Compound & Case & Method & Remark & Elastic constant C44 [GPa] & Elastic constant C55 [GPa] & Elastic constant C66 [GPa] \\
\hline
polar orthorhombic (Pca21) Hf0.5Zr0.5O2 with S on 3.12% of the anion sites & stress-free, one quasi-random Hf16Zr16O62S2 cell, single domain, axis 1 the long one and 3 along the polarization as counted from fluorite & r²SCAN+rVV10 & not checked against measurements & 79 & 94 & 131 \\
polar orthorhombic (Pca21) ZrO2 with S on 6.25% of the anion sites & stress-free, Zr32O60S4 cell, single domain, axis 1 the long one and 3 along the polarization as counted from fluorite & DFT-HSE06 & not checked against measurements & 54 & 82 & 112 \\